Simulation summary

We ran LAK on r2SCAN geometries on an O atom (bonded to 2 In and 1 Zn; 3.31 Å from the defect) at an O vacancy (charge 0; the missing O was bonded to 3 In; nearest metals In at 1.8 Å, In at 2.3 Å, In at 2.3 Å, Ga at 3.6 Å and Zn at 3.6 Å) in amorphous InGaZnO4 of low density (5.53 g/cm³) (remark: such values missed their lab check; a learned potential made the glass) and found that its quadrupole coupling C_Q of ¹⁷O is 5.28 MHz. We ran r²SCAN on an O atom (bonded to 3 Ga; 2.40 Å from the defect) at interstitial H (charge -1; as a hydroxyl; nearest metals Ga at 2.4 Å, Ga at 2.4 Å, Ga at 2.5 Å, Ga at 2.8 Å and Ga at 3.2 Å) in Ga2O3 with an amorphous structure (remark: such values missed their lab check; a learned potential made the glass; metals trap two of the electrons, and in HSE06 such forms are almost never as stable as charge +1; includes a lasting rearrangement of the glass) and found that its quadrupole coupling C_Q of ¹⁷O is 4.87 MHz and its field-gradient asymmetry η is 0.77. When an O atom (bonded to 3 In at 2.11 to 2.21 Å) in amorphous In-Ga-Zn oxide (In:Ga:Zn = 4:1:1) (defect-free, quenched sample 1) is calculated with LAK on r2SCAN geometries (remark: such values missed their lab check; a learned potential made the glass), the quadrupole coupling C_Q of ¹⁷O is 4.15 MHz. We ran r²SCAN on an O atom (bonded to 1 In and 3 Zn; 3.54 Å from the defect) at an O vacancy holding one H (charge +1; as H on metal; the missing O was bonded to 4 Zn; nearest metals Zn at 2.0 Å, Zn at 2.1 Å, Zn at 2.2 Å, Zn at 2.6 Å and Zn at 3.6 Å) in amorphous InZnO_x (In/Zn = 1/5) (remark: such values missed their lab check; a learned potential made the glass; includes a lasting rearrangement of the glass) and found that its quadrupole coupling C_Q of ¹⁷O is 3.60 MHz and its field-gradient asymmetry η is 0.22. When an O atom (bonded to 1 In and 3 Zn; 3.11 Å from the defect) at an O vacancy holding one H (charge -1; as H on metal; the missing O was bonded to 1 In, 1 Ga and 2 Zn; nearest metals Zn at 2.0 Å, In at 2.1 Å, Zn at 2.3 Å, Ga at 2.4 Å and Zn at 2.9 Å) in a-In–Ga–Zn–O with cation ratio In:Ga:Zn = 5:1:6 is calculated with r²SCAN (remark: such values missed their lab check; a learned potential made the glass; it may ionize in a larger cell; metals trap two of the electrons, and in HSE06 such forms are almost never as stable as charge +1), the quadrupole coupling C_Q of ¹⁷O is 2.31 MHz and the field-gradient asymmetry η is 0.29. When an O atom (bonded to 1 In and 2 Zn; 2.61 Å from the defect) at an O vacancy holding two H (charge 0; as two H on metals; the missing O was bonded to 2 In and 2 Zn; nearest metals Zn at 2.1 Å, Zn at 2.2 Å, In at 2.2 Å, In at 2.5 Å and Zn at 3.5 Å) in amorphous In-Ga-Zn oxide (In:Ga:Zn = 1:1:2) is calculated with LAK on r2SCAN geometries (remark: such values missed their lab check; a learned potential made the glass), the quadrupole coupling C_Q of ¹⁷O is 3.46 MHz. When an O atom (bonded to 3 Ga at 1.83 to 1.93 Å) in amorphous GaZnO_x (Ga/Zn = 5/1) (non-defective cell, melt-quench realization 1) is calculated with LAK on r2SCAN geometries (remark: such values missed their lab check; a learned potential made the glass), the quadrupole coupling C_Q of ¹⁷O is 6.58 MHz. We ran HSE06 on r2SCAN geometries on an O atom (bonded to 3 In; to 4 In without the defect; 3.86 Å from the defect) at interstitial H (charge -1; as a hydroxyl; nearest metals In at 2.6 Å, In at 2.7 Å, In at 2.8 Å, In at 2.9 Å and In at 2.9 Å) in In2O3 with an amorphous structure (remark: such values missed their lab check; a learned potential made the glass; it may ionize in a larger cell; metals trap two of the electrons, and in HSE06 such forms are almost never as stable as charge +1; includes a lasting rearrangement of the glass) and found that its quadrupole coupling C_Q of ¹⁷O is 2.59 MHz.